Simulation summary

[r2SCAN] Ga3Al5N7P (P3m1, #156), Cd(Al) (site 1 of 5), substitution level 1/15: cell parameter a = 3.220 angstrom, c = 21.25 angstrom, mean distance between the dopant and its 4 nearest neighbours = 2.230 angstrom, relative change in volume per atom = 1.593 %
[HSEsol] LiMgBN2 (I-4m2), (100) surface, 15.1 Å film: ionization potential (IP) = 5.57 eV
[HSE06] Pb2Sn2S3Se (P4mm), (110) surface, 5.9 Å film: specific surface energy = 0.02 J/m^2
[rVV10] Ti2Pt3Se10 (C2/m, #12), two-dimensional crystal, 1 monolayer: ionization potential (IP) = 5.27 eV
[HSEsol] ScPt5As (P4/mmm, #123) (remark: doubtful: the average over energy may be far from the value at the Fermi level itself, and can even change the other way): density of states within about 0.4 eV of the Fermi energy = 0.178 states/eV per atom
[r2SCAN] Ti4NbCo5 (P4/mmm, #123) (remark: doubtful; without LO-TO splitting): highest-frequency Γ mode without LO–TO splitting = 329 cm⁻¹
[r2SCAN+SOC] Ti2Ta2C3 (P-1, #2), Sn(Ta), substitution level 1/8: density of states within about 0.4 eV of the Fermi energy = 0.325 states/eV per atom
[LDA] cubic In2Ge2O7, Sr(In), substitution level 1/8: total spin magnetic moment of the cell = 0.999 μ_B, largest local magnetic moment (spin contribution) = 0.069 μ_B
[PET-OMat-S (machine-learned potential)] MgY2Sc (P4mm, #99): arithmetic mean of the Voigt and Reuss shear moduli = 19.35 GPa, VRH Young's modulus = 49.84 GPa, elastic stiffness c11 = 60.28 GPa, elastic stiffness c12 = 24.35 GPa, elastic stiffness c13 = 35.04 GPa, elastic stiffness c33 = 44.34 GPa
[rVV10] ordered Sn0.5Ge0.5SSe (P21/m, #11): lowest q = 0 optical phonon frequency ν_opt (minus sign if imaginary) = 26.82 cm⁻¹
[r2SCAN] LaMn2SiN (Cmcm, #63) (remark: not the ground state): total magnetic moment per atom = 0.87 μB/atom
[r2SCAN+D4] CaF2 (Fm-3m), (311) surface, 21.2 Å film: specific surface energy = 1.18 J/m^2 [experiment: CaF2 (fluorite, Fm-3m): surface energy 0.45 J/m² (controlled cleavage)]